Al2Cu (P-3m1) (+1.2% biaxial strain in the (0001) plane) was studied in PBE (remark: doubtful), where its E(ε) − E(0) equals 2.279 meV per atom.
Within WC, HfTeF2 (P4/mmm) (+2% biaxial strain in the (001) plane) is found to have an E(ε) − E(0) of 12.10 meV per atom and an average in-plane stress (σxx + σyy)/2 (tensile > 0) of 4.084 GPa.
MgZnO2 (Pmmn) (+2% biaxial strain in the (010) plane) was studied in rigid-ion Morse (force field), where its E(ε) − E(0) equals 7.092 meV per atom and its average in-plane stress (σxx + σyy)/2 (tensile > 0) equals 5.803 GPa.
Mo4SSe4Te3 (P3m1) (+1% biaxial strain in the (0001) plane) was studied in PET-OMat-S+D3(BJ) (machine-learned potential), where its E(ε) − E(0) equals 2.536 meV per atom and its average in-plane stress (σxx + σyy)/2 (tensile > 0) equals 1.893 GPa.